Cu4HfSe4 (P-43m, No. 215) by r2SCAN => incompressibility 69 GPa
K2ZrSi3O9 (P63/m, No. 176) by r2SCAN => incompressibility 69 GPa
Ho2HgPb3 (Amm2, No. 38) by r2SCAN => incompressibility 58 GPa
YMo2Fe5Co5 (P-1, No. 2) by r2SCAN => incompressibility 156 GPa
Sc3RhO (Cmcm, No. 63) by r2SCAN => incompressibility 125 GPa
YHfZr2N4 (R3m, No. 160) by r2SCAN => incompressibility 242 GPa
orthorhombic perovskite BaPbO3 by r2SCAN => incompressibility 117 GPa
Hf4AlC2 (Cmcm, No. 63) by r2SCAN => incompressibility 168 GPa